First-principles data

compound	symmetry	case	theory	remark	gallium-69 contact hyperfine constant [MHz]	axial hyperfine coupling constant b of ⁶⁹Ga (with A∥ = a + 2b) [MHz]
wurtzite GaN	P6₃mc, No. 186	iron incorporated on the gallium sublattice complexed with fluorine incorporated on the nitrogen sublattice, charge +1, spin 2, about Cs symmetry, nucleus: Ga with 4 N at 1.94 to 1.96 Å, 2.88 Å from the atom with the most spin, mean of 2 alike	DD-PBE0 on HSE06 geometries	the isotropic part lacks core polarization	9.58	0.87